interstitial C near the interface of SiO2 on 4H-SiC(11-20), 4.6 Å into the amorphous SiO2 from interface 2, bonded to 1 O + 1 Si at charge +2, bonded to 1 O + 2 Si at charge -2
functional: TASK
remark: one site in one model; a metastable level in HSE06; includes a wider rearrangement of the stack; the same calculation in HSE06 missed its lab check
(+1/0) charge transition level above the VBM of 4H-SiC: 0.14 eV